Calculated properties

F on O's site next to a vacancy of O in hexagonal La2O3 (P-3m1) (charge -3, spin 1, on the O site with 6 La at a mean 2.73 Å and the O site with 4 La at a mean 2.39 Å, about C1 symmetry) was studied in DD-PBE0 on HSE06 geometries (remark: the ground state is unsure), where its summed spin population Σρ(F) equals 0.07 electrons, its summed spin population Σρ(La) equals 1.30 electrons and its summed spin population Σρ(O) equals 0.63 electrons.

F on O's site next to N on O's site in MgO (Fm-3m) (charge +1, spin 1/2, about C2 symmetry) was studied in DD-PBE0 on HSE06 geometries, where its summed spin population Σρ(F) equals 0.00 electrons, its summed spin population Σρ(Mg) equals 0.07 electrons, its summed spin population Σρ(N) equals 0.80 electrons and its summed spin population Σρ(O) equals 0.13 electrons.

An yttrium–fluorine defect pair (YZr–FO) in m-zirconia (+1 charge state, spin-1/2, at the O site with 3 Zr neighbors at an average distance of 2.09 Å, near-C1 symmetry) was studied in r2SCAN on HSE06 geometries, where its summed spin population Σρ(F) equals 0.00 electrons, its summed spin population Σρ(O) equals 1.05 electrons, its summed spin population Σρ(Y) equals 0.00 electrons and its summed spin population Σρ(Zr) equals -0.05 electrons.

Within HSE06 hybrid DFT, a vacancy–fluorine defect pair (VO–FO) in rutile germanium dioxide (0 charge state, S = 1/2, near-C2v symmetry) is found to have a summed spin population Σρ(F) of 0.03 electrons, a summed spin population Σρ(Ge) of 0.58 electrons and a summed spin population Σρ(O) of 0.39 electrons.

An iron–fluorine defect pair (FeGa–FN) in GaN (gallium nitride) (charge state +2, total spin 5/2, point group approx. Cs) was studied in HSE06 hybrid DFT, where its summed spin population Σρ(F) equals 0.06 electrons, its summed spin population Σρ(Fe) equals 4.14 electrons, its summed spin population Σρ(Ga) equals 0.10 electrons and its summed spin population Σρ(N) equals 0.70 electrons.

F on O's site next to W on Hf's site in HfZrO4 (Pc) (polar orthorhombic phase, Hf and Zr in alternate (001) planes, charge 0, spin 3/2, on the O site with 2 Hf and 1 Zr at a mean 2.11 Å, about C1 symmetry) was studied in PBEsol on HSE06 geometries, where its summed spin population Σρ(F) equals 0.08 electrons, its summed spin population Σρ(Hf) equals 0.05 electrons, its summed spin population Σρ(O) equals 0.65 electrons, its summed spin population Σρ(W) equals 2.00 electrons and its summed spin population Σρ(Zr) equals 0.23 electrons.

A titanium–fluorine defect pair (TiGa–FO) in β-gallium oxide (C2/m, monoclinic) (defect charge +1, electron spin 1/2, O site with 3 O–Ga bonds averaging 1.91 Å and Ga site with 6 Ga–O bonds averaging 2.00 Å, symmetry approx. C1) was studied in PBEsol on HSE06 geometries, where its summed spin population Σρ(F) equals 0.02 electrons, its summed spin population Σρ(Ga) equals 0.08 electrons, its summed spin population Σρ(O) equals 0.12 electrons and its summed spin population Σρ(Ti) equals 0.77 electrons.

Within HSE06 hybrid DFT, an oxygen–fluorine defect pair (O<sub>i</sub>–F<sub>i</sub>) in zinc-blende SiGe (F-43m, cubic) (spin-1/2 center in the ordered alloy, 0 charge state, symmetry close to Cs) (remark: this charge is never the stable one; sensitive to the k-mesh) is found to have a summed spin population Σρ(F) of 0.01 electrons, a summed spin population Σρ(Ge) of 0.62 electrons, a summed spin population Σρ(O) of 0.05 electrons and a summed spin population Σρ(Si) of 0.32 electrons.